{"compound": "TlHgInBr5Cl", "space_group": "P1", "method": "PBEsol", "remark": "doubtful: this method may have relaxed the cell to another structure than the given one", "bulk elastic modulus [GPa]": 17}
{"compound": "MnAu5Cu6", "space_group": "Immm, No. 71", "system": "(001) surface, 5.9-Å-thick slab", "method": "HSE06", "remark": "doubtful", "spin polarization near the Fermi level [%]": 11.35}
{"compound": "Rh2WO6", "space_group": "P42/mnm", "system": "(001) surface, 4.5 Å film", "method": "r2SCAN+SOC", "ionization potential (IP) [eV]": 4.87}
{"compound": "Mg3ZnGa2P2N8", "space_group": "P1, No. 1", "method": "PET-OMAD-S+D3(BJ) (machine-learned potential)", "bulk elastic modulus [GPa]": 174}
{"compound": "Zn2AlInN2O2", "space_group": "Pc, No. 7", "method": "mBJ", "remark": "doubtful", "directionally averaged hole effective mass (harmonic mean) [m_e]": 0.982}
{"compound": "CaSn2", "space_group": "R-3m, No. 166", "method": "HSE06", "average DOS within approximately ±0.2 eV of the Fermi level [states/eV per atom]": 0.151, "Fermi-surface average of vF [10⁵ m/s]": 5.105}
{"compound": "Sc2IrO6", "space_group": "P4_2/mnm, No. 136", "method": "PBEsol", "average DOS within approximately ±0.4 eV of the Fermi level [states/eV per atom]": 0.613, "GH [GPa]": 66.34, "Hill-averaged Young's modulus [GPa]": 178.7, "C11 [GPa]": 231.0, "C12 [GPa]": 194.8, "C13 [GPa]": 144.9}
{"compound": "Ca2Pd2Ag", "space_group": "Immm, No. 71", "system": "(100) surface, 6.7-Å-thick slab", "method": "HSE06", "calculated electronic band gap [eV]": 0.00}
{"compound": "In4N3P", "space_group": "Pm, No. 6", "system": "carbon at the nitrogen position (site 2 of 3), substitution level 1/12", "method": "BEEF-vdW", "remark": "doubtful", "total spin moment per cell [Bohr magnetons]": 0.178, "largest on-site spin moment [Bohr magnetons]": 0.019}
{"compound": "HgZn2SSe2", "space_group": "I-4m2, No. 119", "system": "neutral sulfur self-interstitial, calculated in a cell of 30 atoms", "method": "HSE06", "calculated widest gap in the density of states around EF [eV]": 1.581, "calculated ε(lowest unoccupied) − ε(highest occupied) [eV]": 1.581}
{"compound": "RbHgSbSe3", "space_group": "P21/c", "system": "Au substituting for Hg, 1 in 4", "method": "PET-OMAD-S (machine-learned potential)", "substitutional energy [eV]": 0.76}
{"compound": "Si3Ge2Sn", "space_group": "Cm, No. 8", "method": "PBEsol", "E_f [eV atom⁻¹]": 0.06}
{"compound": "Al4TeS3Se2", "space_group": "Cm", "method": "r2SCAN", "mean atomic volume [Å^3/atom]": 26.8}
{"compound": "Sr2MoAlO6", "space_group": "Fm-3m, No. 225", "system": "tantalum at the molybdenum position, substitution level 1/4", "method": "LDA", "average DOS within approximately ±0.4 eV of the Fermi level [states/eV per atom]": 0.405, "spin polarization near the Fermi level [%]": 7.08, "total spin moment per cell [Bohr magnetons]": 0.617, "largest on-site spin moment [Bohr magnetons]": 0.152}
{"compound": "SnGe", "space_group": "P6_3/mmc, No. 194", "system": "(0001) surface, 7.1 Å film with H-terminated surfaces", "method": "PBEsol", "E_vac − E_CBM [eV]": 4.47}
{"compound": "W2MoN3", "space_group": "P-6m2, No. 187", "method": "PBEsol", "bulk elastic modulus [GPa]": 393}